Calculated properties

orthorhombic AlKO2, -1.6% equibiaxial strain in (001) by DFT (r2SCAN) => longest distance from O to its first shell of neighbours 1.759 Å, strain normal to the (001) plane 1.443 %
Ti2WS6 in #162 by SCAN => formation energy -1.05 eV/atom
La3SnN2 in I4/mmm, at 1 GPa by HSE12s => calculated band gap 0.00 eV
antiperovskite SnBa3O in #221, +3.6% equibiaxial strain in (110) by PBE0-1/3 => energy relative to the unstrained cell 24.28 meV/atom, mean in-plane stress, positive in tension 3.032 GPa
Mg3CdSn2S6 in P4mm by r2SCAN+rVV10 (remark: doubtful: the gap is so narrow that the bands may be crossed or inverted) => calculated band gap 0.04 eV
CuPd2Pt3 in #164, at 3 GPa by mBEEF => density of states within about 0.2 eV of the Fermi level 1.342 states/eV per atom
Mo4WTa5 in #123 by DFT (r2SCAN) => bulk modulus 243 GPa
Co2FeGe in #123 by DFT (PBEsol) => lowest optical phonon at the zone centre (negative if imaginary) 131.3 cm⁻¹
SnAg2SrS3Se in #1, uniaxially strained by +0.75% along [010] by hybrid DFT (HSE06) => calculated smallest direct gap 1.867 eV, energy relative to the unstrained cell 0.072 meV/atom, uniaxial stress, positive in tension 0.171 GPa
NbScSrBaO6 in #146 by revTPSS => calculated band gap 3.01 eV
Ti3TaTl2C2 in P3m1, at 3 GPa by DFT (PBEsol) => calculated band gap 0.00 eV
Co7Cr in #123, -1.5% equibiaxial strain in (001) by DFT (PBEsol) (remark: doubtful) => volume 10.2 Å³/atom